Simulation summary

According to r2SCAN+rVV10, KSnON (#156) has a ρ of 4.63 g/cm3 and a cohesive energy Ec of 3.82 eV per atom. At the r2SCAN+U level, TiF2 (P42/mnm) shows a ρ of 3.56 g/cm3. Measurements on TiF2 (phase not stated) find a density of 3.79 g/cm³ (powder, 298 K). At the r2SCAN meta-GGA level, ordered NiTe0.25Se0.75 (#25) shows a ρ of 7.35 g/cm3, a cohesive energy Ec of 3.83 eV per atom and a DOS at EF of 0.154 per eV per atom. According to r2SCAN meta-GGA, barium metaborate (BaB2O4) (#5) has a ρ of 3.75 g/cm3, a formation energy ΔEcp relative to the most competing phases of 15 meV atom⁻¹ and a cohesive energy Ec of 6.56 eV per atom. Experimentally, BaB2O4 (β, R3c) has a density of 3.85 g/cm³ (calculated from X-ray cell, X-ray diffraction). According to r2SCAN meta-GGA, Mn2CoZnC (#123) has a ρ of 6.93 g/cm3, a cohesive energy Ec of 4.11 eV per atom and a DOS at EF of 0.57 per eV per atom. According to r2SCAN+U, CsCoO2 (Pna21) has a ρ of 5.14 g/cm3 and a formation energy ΔEcp relative to the most competing phases of 27 meV atom⁻¹. At the r2SCAN+U level, AlVBO4 (#63) shows a ρ of 3.97 g/cm3. At the r2SCAN+U level, Yb3VO5 (#130) shows a ρ of 8.70 g/cm3, a formation energy ΔEcp relative to the most competing phases of 132 meV atom⁻¹ and a DOS at EF of 1.32 per eV per atom. At the r2SCAN meta-GGA level, Mn3CoPd2As3 (Amm2) shows a ρ of 8.01 g/cm3, a cohesive energy Ec of 3.85 eV per atom and a DOS at EF of 0.31 per eV per atom. At the r2SCAN+rVV10 level, KCa(OH)3 (#161) shows a ρ of 2.23 g/cm3, a formation energy ΔEcp relative to the most competing phases of 42 meV atom⁻¹ and a cohesive energy Ec of 4.13 eV per atom. According to r2SCAN+U, K2CuCrF6 (#225) has a ρ of 3.76 g/cm3 and a formation energy ΔEcp relative to the most competing phases of 46 meV atom⁻¹. At the r2SCAN+rVV10 level, CuTe2Cl (#14) shows a ρ of 5.40 g/cm3, a formation energy ΔEcp relative to the most competing phases of -46 meV atom⁻¹ and a cohesive energy Ec of 2.98 eV per atom. According to r2SCAN+U, AcFeO3 (#167) has a ρ of 8.66 g/cm3 and a formation energy ΔEcp relative to the most competing phases of -118 meV atom⁻¹. At the r2SCAN meta-GGA level, Mn6CuSb6 (#189) shows a ρ of 6.92 g/cm3, a formation energy ΔEcp relative to the most competing phases of 52 meV atom⁻¹, a cohesive energy Ec of 3.13 eV per atom and a DOS at EF of 0.40 per eV per atom. According to r2SCAN meta-GGA, Na3NiO4 (Pmn21) has a ρ of 3.21 g/cm3, a formation energy ΔEcp relative to the most competing phases of 150 meV atom⁻¹ and a cohesive energy Ec of 3.59 eV per atom. At the r2SCAN meta-GGA level, dicobalt phosphide (Co2P) (#129) shows a ρ of 7.61 g/cm3, a cohesive energy Ec of 4.64 eV per atom and a DOS at EF of 0.351 per eV per atom. In the lab, Co2P (C23, Pnma) shows a density of 7.5 g/cm³. According to DFT (PBE), Ta4VSiB2 (#140) has a ρ of 12.67 g/cm3, a formation energy ΔEcp relative to the most competing phases of -45 meV atom⁻¹, a cohesive energy Ec of 7.60 eV per atom and a DOS at EF of 0.35 per eV per atom. At the DFT (PBE) level, MgCu2-type SrPt2 shows a ρ of 12.97 g/cm3, a formation energy ΔEcp relative to the most competing phases of -176 meV atom⁻¹, a cohesive energy Ec of 5.08 eV per atom and a DOS at EF of 0.75 per eV per atom. As measured, it has a density of 13.65 g/cm³ (Cu2Mg type (C15)). At the DFT (PBE) level, monoclinic K2TeI6 (P21/c) shows a ρ of 3.92 g/cm3, a formation energy ΔEcp relative to the most competing phases of -25 meV atom⁻¹ and a cohesive energy Ec of 2.10 eV per atom. At the r2SCAN meta-GGA level, AcOBr (P4/nmm) shows a ρ of 7.61 g/cm3, a formation energy ΔEcp relative to the most competing phases of -189 meV atom⁻¹ and a cohesive energy Ec of 5.87 eV per atom. As measured, AcOBr (P4/nmm) has a density of 7.9 g/cm³ (tetragonal, 298 K). At the r2SCAN+rVV10 level, ordered Rb0.25Li0.75Br (#36) shows a ρ of 3.10 g/cm3, a formation energy ΔEcp relative to the most competing phases of 57 meV atom⁻¹ and a cohesive energy Ec of 3.20 eV per atom. At the r2SCAN meta-GGA level, RbFe(SeO4)2 (#12) shows a ρ of 3.43 g/cm3, a formation energy ΔEcp relative to the most competing phases of 34 meV atom⁻¹ and a cohesive energy Ec of 3.88 eV per atom. According to r2SCAN meta-GGA, KLa2NbO6 (#12) has a ρ of 5.32 g/cm3, a formation energy ΔEcp relative to the most competing phases of -32 meV atom⁻¹ and a cohesive energy Ec of 6.51 eV per atom. At the r2SCAN+U+rVV10 level, CsCoCl4 (#123) shows a ρ of 3.29 g/cm3, a formation energy ΔEcp relative to the most competing phases of 168 meV atom⁻¹ and a DOS at EF of 0.28 per eV per atom.